First-principles data

Q: What does r²SCAN+U give for I6InTl2U (space group R3)?
A: The site moments (U) is 2.86 μB.

Task: estimate the r²SCAN+rVV10 result for MnNi3Se8 (space group R-3m).
Answer: electrons per atom (filled shells, Ni 3d) 8.6, band centre from the Fermi level (filled shells, Ni 3d) -2.94 eV, electrons per atom (filled shells, Mn 3d) 5.3, band centre from the Fermi level (filled shells, Mn 3d) -3.53 eV, electrons per atom (filled shells, Se 4p) 4.4 and band centre from the Fermi level (filled shells, Se 4p) -3.49 eV